compound & symmetry & system & functional & remark & isotropic hyperfine constant a(²⁹Si) [MHz] & ²⁹Si anisotropic hyperfine parameter b (with A∥ = a + 2b) [MHz] \\
\hline
diamond cubic Si & Fd-3m & Al on Si's site next to S on Si's site, charge 0, spin 1/2, about Cs symmetry, nucleus: Si with 4 Si at 2.35 to 2.36 Å, 3.66 Å from the atom with the most spin & r²SCAN on HSE06 geometries & the isotropic part lacks core polarization & -19.8 & -1.30 \\
4H-silicon carbide & - & As$_{Si}$–Vac$_{C}$ complex, 4H polytype, charge 0, spin 1/2, on the hexagonal site of Si and the quasi-cubic site of C, about Cs symmetry, nucleus: Si with 3 C at 1.87 to 1.98 Å, 3.04 Å from the atom with the most spin, mean of 2 alike & HSE & the isotropic part lacks core polarization & -32.2 & -5.73 \\
beta-silicon nitride & - & O$_{i}$ center, charge -1, spin 1/2, about Cs symmetry, nucleus: Si with 4 N at 1.72 to 1.74 Å, 2.82 Å from the atom with the most spin, mean of 2 alike & r²SCAN on HSE06 geometries & this charge is never the stable one; the isotropic part lacks core polarization & 3.23 & -0.84 \\
alpha-quartz silica & - & Pt$_{Si}$ center, charge +1, spin 1/2, about C2 symmetry, nucleus: Si with 4 O at 1.60 to 1.62 Å, 5.63 Å from the atom with the most spin, mean of 2 alike & DD-PBE0 on HSE06 geometries & the ground state is unsure; the isotropic part lacks core polarization & 0.57 & -0.14 \\